Calculated properties

r2SCAN meta-GGA gives SrRuTeO6 [P312] a slope of E_g versus pressure of -5.0 meV/GPa, a computed slope of E_g versus the natural logarithm of volume of 0.46 eV, a computed hydrostatic deformation potential of the lowest direct gap (dE/d ln V) of 0.46 eV, a d(log moment)/d(log volume) of 0.06 and a bulk modulus −V(∂P/∂V) of 91.7 GPa.
r²SCAN+rVV10 predicts that MnInAlTe4 [I-4] has a T_CW of -45 K.